At the PET-OMat-S (machine-learned potential) level, Co2P (Fm-3m) shows a lowest zone-center optical phonon frequency (negative if imaginary) of 292.0 cm-1.